Computed values

| Compound | Space group | Functional | Formation energy per atom [eV atom⁻¹] |
|---|---|---|---|
| Na2BrCl5 | C2/m | r²SCAN+rVV10 | -1.11 |